{"compound": "HgCu2GeSe3Te", "space_group": "Ama2, #40", "method": "PET-MAD-S 1.6 (machine-learned potential)", "bulk modulus B_0 [GPa]": 56}
{"compound": "Sr4SbAsBr2", "space_group": "P2_1/m, #11", "method": "AM05", "hole effective mass m_h* harmonically averaged over directions [m_0]": 0.569}
{"compound": "Ru4Zr2HfGe2Si2", "space_group": "Immm, #71", "method": "DFT (LDA)", "DOS near E_F (about ±0.4 eV) [states/eV per atom]": 0.639}
{"compound": "Pb4S2SeTe", "space_group": "R-3m", "system": "R-3m order with 20% unlike pairs", "method": "DFT (PBEsol)", "mean atomic volume [Å^3/atom]": 28.2}
{"compound": "V3MgN", "space_group": "Pm-3m, #221", "system": "keeping the MgTi3N lattice", "method": "hybrid DFT (HSE06)", "magnetic moment [μB per atom]": 1.09}
{"compound": "SnMgS2", "space_group": "P4/nmm, #129", "method": "DFT (r2SCAN)", "density ρ [g/cm^3]": 3.865, "average nearest-neighbor distance [Å]": 2.552, "lattice constant a [Å]": 3.886, "cell length c [Å]": 23.56, "avg. NN distance at the S site (6 neighbors) [Å]": 2.782}
{"compound": "BaBiF6", "space_group": "R-3m", "system": "at 8 GPa", "method": "DFT (r2SCAN)", "mean atomic volume [Å^3/atom]": 14.6}
{"compound": "Pd2RhFe", "space_group": "P4/mmm, #123", "method": "WC", "magnetic moment [μB per atom]": 1.11}